crystal & system & functional & deformation energy of the surface [eV] & deformation energy of the adsorbate [eV] & interaction energy of the deformed adsorbate and surface [eV] & nonlocal dispersion term of the adsorption energy [eV] & zero-point energy change on adsorption [eV] & highest harmonic wavenumber of the adsorbate [cm-1] \\
\hline
RuO4 adsorbed on α-quartz SiO2(0001) with 9.7 × 10¹⁴ geminal silanols per cm² & coverage 0.70 per nm², intact & r2SCAN+rVV10 & 0.01 & 0.01 & -0.42 & -0.21 & 0.02 & 985 \\